| Crystal | Space group | System | Method | Remark | Result |
|---|---|---|---|---|---|
| InGa2Al3P6 | P-4m2 | - | r2SCAN | - | E_f -0.60 eV atom⁻¹ |
| SrZnC2O6 | #148 | - | HSE06 | - | calculated Eg 6.01 eV |
| Zr2AlN | #166 | keeping the Ti2AlN lattice | PBEsol | - | density of states N(E) averaged over approximately EF ± 0.2 eV 0.297 states/eV per atom; Fermi velocity averaged over the Fermi surface 5.076 10⁵ m/s; free-carrier plasma energy averaged over all directions 4.365 eV; Drude plasma frequency for light polarized in the basal plane 4.520 eV; c-axis unscreened plasma energy 4.037 eV; ⟨ρλ⟩ (orientational average) 15.43 10⁻¹⁶ Ω m² |
| ZrNbMo2N4 | #25 | - | LDA | doubtful: it includes the strain energy of another functional's geometry | E_f -1.26 eV atom⁻¹ |
| β-beryllium nitride | - | +2.4% isotropic strain within the (0001) plane | PBEsol | - | min. optical phonon freq. at Γ (imag. as negative) 189.6 cm-1 |
| MgSbTe2Br | #12 | keeping the MgSbSe2Br lattice | r2SCAN0 | - | calculated Eg 2.29 eV |
| Mg2Si2P3Bi | #5 | - | PBEsol+D3 | - | average electron effective mass 0.28 m_e |
| PdCuAl2 | P4/mmm | - | HSE06 | - | single-crystal elastic constant C13 133.1 GPa; single-crystal elastic constant C33 177.0 GPa; single-crystal elastic constant C44 100.5 GPa; Poisson's ratio νH in the Hill approximation 0.335; polycrystalline longitudinal elastic wave velocity vl 5.684 km/s; S-wave velocity of the polycrystalline material 2.834 km/s |
| BePbPAs | #24 | - | PBEsol | without LO-TO splitting | highest-frequency Γ mode without LO–TO splitting 564 cm-1 |
| Cu4AlGaS6 | #8 | - | r2SCAN | - | density of states N(E) averaged over approximately EF ± 0.4 eV 0.513 states/eV per atom |
| HfAgZn2 | Immm | - | r2SCAN | - | volume 16.3 Å3/atom |
| MgCd2SeTe2 | #8 | - | PET-MAD-S 1.6 (machine-learned potential) | - | min. optical phonon freq. at Γ (imag. as negative) 36.94 cm-1 |
| H2HgNCl | #51 | -0.5% [010] uniaxial strain | LDA | - | volume 13.8 Å3/atom |
| AuNO2F6 | #10 | at 2 GPa | HSE06+D3(BJ) | - | volume 12.4 Å3/atom |
| Rb2Zn2OSe2 | #12 | -2% [100] uniaxial strain | PBEsol | without LO-TO splitting | highest-frequency Γ mode without LO–TO splitting 661 cm-1 |
| Sc6Bi2SbS3 | #12 | +0.8% [010] uniaxial strain | MACE-MPA-0 (machine-learned potential) | - | E_strain 0.321 meV atom⁻¹; uniaxial stress (tension positive) 0.596 GPa |
| LaCdGa2Al | #119 | - | r2SCAN | - | resistivity ρ at 300 K 37.8 μΩ-cm |
| Sr2Ir2InSi | P4mm | - | PBEsol | - | resistivity ρ at 300 K 36.3 μΩ-cm |
| Cs2Li4Br5Cl | I-42m | - | HSE06 | - | ρ_calc 3.420 g cm⁻³; ⟨dNN⟩ 2.687 angstrom; unit-cell parameter a 6.010 angstrom; cell parameter along the c axis 19.59 angstrom; average bond length from Br to its 2 closest atoms 2.581 angstrom; average bond length from Cl to its 2 closest atoms 2.401 angstrom |
| InScTi2Ag2 | I4mm | - | PBEsol | - | volume 18.1 Å3/atom |
| Zn2Hg4Se5Te | P3m1 | - | r2SCAN | - | calculated Eg 0.00 eV |
| K2Li2TiSe4 | C222 | - | PBEsol | - | volume 26.2 Å3/atom |
| Li2PbGeS3Se | Cm | +2% biaxial strain in the (010) plane | r2SCAN | - | calculated Eg 2.30 eV |
| KAu2SbSe4 | #121 | - | PBEsol | without LO-TO splitting | highest-frequency Γ mode without LO–TO splitting 178 cm-1 |
| Pt2Ge2TeS | #4 | at 20 GPa | HSE06 | - | calculated direct gap Eg,dir 1.364 eV |
| 1T-zirconium ditelluride | - | +3% [1-100] uniaxial strain | HSE06+D3(BJ) | - | min. optical phonon freq. at Γ (imag. as negative) 108.7 cm-1 |
| LuCuO2 | #166 | - | N12 | - | bulk modulus B0 133 GPa |
| InGa2AlP4 | #38 | - | r2SCAN | without LO-TO splitting | highest-frequency Γ mode without LO–TO splitting 416 cm-1 |
| NbCoNiAl | #216 | at 3 GPa | SevenNet-l3i5 (machine-learned potential) | - | volume 13.1 Å3/atom |
| Al4GeO8 | #12 | - | SevenNet-l3i5 (machine-learned potential) | - | θD^el 751.1 K |
| CuAgV2O6 | #146 | - | LDA | - | volume 10.3 Å3/atom |
| Ga3BAsSb2P | #6 | - | PBEsol | - | min. optical phonon freq. at Γ (imag. as negative) 44.79 cm-1 |